Computed values

Formula, System, Functional, Remark, Thermochemical threshold energy at 0 K [eV]
reaction SnCl2I(g) + e⁻ → SnClI⁺(g) + Cl⁻(g) + e⁻, -, CCSD(T)//ωB97X-D3(BJ), not checked against measurements, 7.64
O⁻ production by DEA to gas-phase AsOCl2 with AsCl2 as the neutral fragment, -, PBE0-D3(BJ)//ωB97X-D3(BJ), not checked against measurements, 1.88
gas-phase dissociative electron attachment e⁻ + Zr(CH2tBu)Cl3 → Zr(CH2tBu)Cl2⁻ + Cl, -, r²SCAN-D4//ωB97X-D3(BJ), not checked against measurements; a ground state's spin is unsure, 4.10
dissociative ionization of gas-phase TeCl(SH) by electron impact to give Te(SH)⁺ + Cl + 2e⁻, -, r²SCAN-D4//ωB97X-D3(BJ), not checked against measurements; a ground state's spin is unsure, 11.06
the gas-phase dissociative electron attachment e⁻ + ZnCl(dmae) → Zn(dmae) + Cl⁻, dmae: 2-dimethylaminoethoxo, ωB97M-V//ωB97X-D3(BJ), not checked against measurements, 1.15
the gas-phase dissociative ionization e⁻ + Me2C=CH2 → CH3C(CH)CH3⁺ (rearranged) + H + 2 e⁻, parent molecule: isobutene, B2GP-PLYP-D3(BJ)//ωB97X-D3(BJ), this method's mean absolute error is over its lab check's limit, 11.76
gas-phase dissociative ionization e⁻ + Mo(acac) → Mo⁺ + acac + 2 e⁻, acac: acetylacetonato, B2GP-PLYP-D3(BJ)//ωB97X-D3(BJ), not checked against measurements; a ground state's spin is unsure, 10.27
reaction SiH2I(g) + e⁻ → SiH2⁺(g) + I⁻(g) + e⁻, -, B2GP-PLYP-D3(BJ)//ωB97X-D3(BJ), not checked against measurements, 8.33